DFT results

In2O7Ti2 (110) surface (space group C2/m), thickness t = 10.4 Å
functional: r2SCAN meta-GGA
electron affinity: 3.97 eV